| crystal | symmetry | case | theory | remark | result |
|---|---|---|---|---|---|
| the gas-phase dissociative electron attachment e⁻ + RuBr3 → RuBr2 + Br⁻ | - | - | ωB97M-V//ωB97X-D3(BJ) | not checked against measurements | thermodynamic threshold energy at 0 K -1.46 eV |
| gaseous OsBr4⁺ | - | doublet, cation of: osmium tetrabromide | ωB97X-D3(BJ) | - | center–ligand internuclear distance R(Os–Br) 2.280 Å; smallest Br–Os–Br bond angle 108 °; largest ∠Br–Os–Br 110 ° |
| F_O defect in a-In-Zn-O (In/Zn = 1/2) | - | at an O site originally bonded to Zn at 2.02 Å, In at 2.09 Å, In at 2.13 Å, Zn at 2.22 Å, Fermi level at the conduction band minimum, against ½F2 and ½O2 | DD-PBE0 | a learned potential made the glass; not checked against measurements; one site in one model; may include the glass's own relaxation | formation energy of the defect in the +1 charge state -0.41 eV |
| 180° DW on (010) in o-ZrO2 (Pca21) | - | with the tetragonal pattern kept and the polar layers in register, strained across the polar axis by +3% along a and 0% along b | LDA on r2SCAN+rVV10 geometries | not checked against measurements | domain-wall energy 336.7 mJ/m²; domain-wall migration barrier for a one-step shift of the whole wall, with O staying in its cation tetrahedron 33.6 mJ/m² |
| gas-phase reaction Cu(hfac)(PEt3) → Cu(hfac) + PEt3 | - | hfac: hexafluoroacetylacetonato | a collision-limit estimate on PBE0-D3(BJ) | not checked against measurements | log10 k∞ (s⁻¹), upper bound, 200 °C -4.7; log10 k∞ (s⁻¹), upper bound, 300 °C -0.6; log10 k∞ (s⁻¹), upper bound, 400 °C 2.3 |
| alpha-quartz silica | - | complex of As substituting for Si and a vacancy on the O sublattice, net spin 0 μB at charge +1 and 1 μB at charge 0, in a metastable form at charge +1 | HISS | other motions may carry the capture; such barriers missed their lab check, and real ones can be far lower | Marcus barrier for electron capture in charge state +1 0.26 eV |
| 4H-silicon carbide | P63mc, no. 186 | W substituting for Si, on the quasi-cubic site of Si, net spin 1 μB at charge +1 and 2 μB at charge 0 | HSE06 + one-dimensional multiphonon theory | other routes probably dominate; such values missed their lab check badly, and real capture can be far faster | σn (direct multiphonon, 300 K, q = +1) 3.8e-20 cm²; σn (direct multiphonon, 150 K, q = +1) 4.1e-20 cm²; σn (direct multiphonon, 450 K, q = +1) 6.3e-20 cm²; direct multiphonon electron capture coefficient at 300 K for the defect in charge state +1 7.4e-13 cm³/s; local Arrhenius activation energy of the electron-capture cross-section σn at about 300 K, trap charge +1 before capture 0.02 eV |
| rutile (titanium dioxide) | - | Nb substituting for Ti | r2SCAN | - | QTAIM charge of the Nb atom with the defect in the +1 charge state 2.92 e |
| TiO2 (anatase, 8 f.u. cell, 1 Ce in place of Ti) | - | stress-free, space group Cm, the ideal anatase cell's axes a ≤ b, single domain at 0 K and fixed strain | PBEsol | the same calculation in r2SCAN+rVV10 missed its lab check; functionals give different space groups; the cell is polar, so this may be a frozen ferroelectric's response | effective k value along a over ±1 MV/cm 95.6; induced polarization P_ind (1 MV/cm, E ∥ a, stiffer sense) 6.91 μC cm⁻²; ESD at 1 MV/cm along a (stiffer bias polarity) 2.87 J/cm³; change in a-axis polarization from 0 to 1 MV/cm for the field polarity with the larger response 9.84 μC cm⁻²; ESD at 1 MV/cm along a (softer bias polarity) 3.00 J/cm³ |
| amorphous InGaZnO4 generated with a cooling rate of 270 K/ps | - | O atom (bonded to 3 In and 1 Ga; 3.28 Å from the defect) at interstitial H (charge +1; as a hydroxyl; nearest metals Ga at 2.3 Å, Ga at 2.5 Å, In at 3.2 Å, Ga at 3.4 Å and In at 3.5 Å) | r2SCAN | not checked against measurements; a learned potential made the glass; includes a lasting rearrangement of the glass; without the cell's charged background, about 0.2 eV higher per unit of positive charge; with the core hole its sign may differ | initial-state contribution to the O 1s binding energy shift from the average over O atoms in the defect-free film 0.26 eV; O 1s binding energy shift in the initial-state approximation, relative to the same atom without the defect 0.05 eV |
| antipolar o-HfO2 (Pbca) with 12.5% Lu cation substitution compensated by 3.12% vacancies on the O sublattice | - | stress-free, one quasi-random Hf28Lu4O62 cell | r2SCAN | not checked against measurements | pseudocubic lattice parameter, shortest axis 5.043 Å; intermediate pseudocubic lattice constant 5.111 Å; maximum pseudocubic lattice parameter 5.243 Å |
| molybdenite (molybdenum disulfide) | P63/mmc, no. 194 | Zn interstitial, with the pure elements as reservoirs | rev-vdW-DF2 with HSE06 band edges | a lower state may be missing; not checked against measurements | defect formation energy at mid-gap 1.42 eV; favored charge state for the Fermi level at the gap center 0.00 e |
| amorphous In-Ga-Zn oxide (In:Ga:Zn = 3:1:2) | - | O atom (bonded to 1 In, 1 Ga and 1 Zn; 3.95 Å from the defect) at an O vacancy (charge 0; the missing O was bonded to 3 In and 1 Zn; nearest metals Zn at 1.5 Å, In at 2.0 Å, In at 2.4 Å, In at 2.7 Å and In at 3.4 Å) | r2SCAN | not checked against measurements; a learned potential made the glass; includes a lasting rearrangement of the glass; with the core hole its sign may differ | initial-state contribution to the O 1s binding energy shift from the average over O atoms in the defect-free film -0.03 eV; O 1s binding energy shift in the initial-state approximation, relative to the same atom without the defect 0.20 eV |
| gas-phase dissociative ionization e⁻ + Ge(iPr)Cl3 → Ge(iPr)Cl2⁺ + Cl + 2 e⁻ | - | - | PBE0-D3(BJ)//ωB97X-D3(BJ) | not checked against measurements | thermodynamic threshold energy at 0 K 11.39 eV |
| antipolar orthorhombic (Pbca) ZrO2 with Mn on 9.38% of the cation sites and compensating vacancies on 4.69% of the O sites | - | stress-free, one quasi-random Zr29Mn3O61 cell | r2SCAN+rVV10 | - | effective coordination number of manganese 5.3; d_mean(Mn), bond length 2.154 Å; effective coordination number of zirconium 6.6; d_mean(Zr), bond length 2.140 Å; effective coordination number of oxygen 3.4; d_mean(O), bond length 2.141 Å |
| the gas-phase dissociation C3F6⁻ → CF3CFCF + F⁻ | - | parent molecule: hexafluoropropene | ωB97M-V//ωB97X-D3(BJ) | not checked against measurements | dissociation energy (T = 0 K) 2.44 eV |
| the gas-phase dissociative electron attachment e⁻ + MoFCl → MoCl⁻ + F | - | - | B2GP-PLYP-D3(BJ)//ωB97X-D3(BJ) | not checked against measurements; a ground state's spin is unsure | thermodynamic threshold energy at 0 K 4.02 eV |
| gas-phase dissociation TiCl3(OSiMe3)⁺ → TiCl3⁺ + OSiMe3 | - | - | ωB97M-V//ωB97X-D3(BJ) | not checked against measurements | dissociation energy (T = 0 K) 4.11 eV |
| a-In–Ga–Zn–O with cation ratio In:Ga:Zn = 3:1:1 | - | In atom (bonded to 6 O; 3.09 Å from the defect) at interstitial H (charge -1; as a hydroxyl; nearest metals Zn at 2.3 Å, Zn at 2.5 Å, In at 2.5 Å, In at 2.8 Å and Ga at 3.0 Å) | r2SCAN | not checked against measurements; a learned potential made the glass; metals trap two of the electrons, and in HSE06 such forms are almost never as stable as charge +1; includes a lasting rearrangement of the glass; without the cell's charged background, about 0.2 eV higher per unit of positive charge; with the core hole its sign may differ | initial-state contribution to the In 1s binding energy shift from the average over In atoms in the defect-free film -0.03 eV; In 1s binding energy shift in the initial-state approximation, relative to the same atom without the defect 0.05 eV |
| a-In–Ga–Zn–O with cation ratio In:Ga:Zn = 1:3:2 | - | Zn atom (bonded to 4 O; 3.77 Å from the defect) at an O vacancy holding one H (charge -1; as H on metal; the missing O was bonded to 2 In and 1 Ga; nearest metals Ga at 1.8 Å, In at 1.8 Å, In at 2.0 Å, Ga at 3.2 Å and Ga at 3.2 Å) | r2SCAN | such values missed their lab check; a learned potential made the glass; it may ionize in a larger cell; metals trap two of the electrons, and in HSE06 such forms are almost never as stable as charge +1 | C_Q(⁶⁷Zn) 21.1 MHz; EFG asymmetry parameter η 0.47 |
| aqueous conversion of [Ag(NO3)(H2O)3] (distorted tetrahedral, singlet, ligand bound by 1 O) to [Ag(NO3)(H2O)] (linear, singlet, ligand bound by 1 O) | - | balanced by liquid water; ligand, in any protonation state: nitrate | r2SCAN-D4/SMD//B3LYP-D4 with no outer waters | not checked against measurements | standard Gibbs free energy change at 25 °C -4.7 kJ mol⁻¹ |
| tetragonal polymorph of ZrO2 (P42/nmc) with cerium replacing 12.5% of the host cations | - | clamped to the polar phase's (001) plane at 0% biaxial strain, in its own lowest orientation, one quasi-random Zr28Ce4O64 cell | r2SCAN | not checked against measurements | tr(ε∞)/3 5.30 |
| Al_6 cluster on the clean distorted cubic TaN(100) surface | - | lowest form found, unreacted with the surface | r2SCAN+rVV10 | this method missed its lab check; a larger cell may hold a lower, longer shape; the slab's magnetism may be an artefact; a soft, vacancy-free slab, unlike the real crystal | energy released per atom when isolated adatoms aggregate into the cluster (positive if exothermic) 0.20 eV; energy to remove one atom from the cluster as an isolated adatom 0.26 eV; formation energy per atom with respect to bulk metal 0.15 eV; average binding energy per atom of the supported cluster, free-atom reference (positive = bound) 3.58 eV; energy cost of dividing into two surface-bound clusters with 4 and 2 atoms 0.19 eV; energy cost of dividing into two surface-bound clusters with 3 and 3 atoms 0.33 eV |
| gas-phase reaction GaMe2Cl + H2O → GaMeCl(OH) + CH4 | - | - | PBE0-D3(BJ) | not checked against measurements; the barrier from the reactants' complex may be much higher | one-step activation enthalpy at 298 K relative to the separated reactants 51.1 kJ mol⁻¹; entropy of the transition state relative to the separated reactants at 298 K and 1 bar, single step -149 J/(mol K) |